{"compound": "tetragonal BiAu5Mg", "space_group": "P4/mmm, no. 123", "method": "HSE06", "computed band gap with spin-orbit coupling [eV]": 0.00}
{"compound": "orthorhombic TlAu3Cs2", "space_group": "Pmma, no. 51", "method": "HSE06", "computed band gap with spin-orbit coupling [eV]": 0.00}
{"compound": "hexagonal Bi3Pt3Sr", "space_group": "P63/m, no. 176", "method": "r2SCAN+rVV10", "computed band gap with spin-orbit coupling [eV]": 0.00}
{"compound": "tetragonal Ir6HfSc", "space_group": "P4/mmm, no. 123", "method": "r²SCAN", "computed band gap with spin-orbit coupling [eV]": 0.00}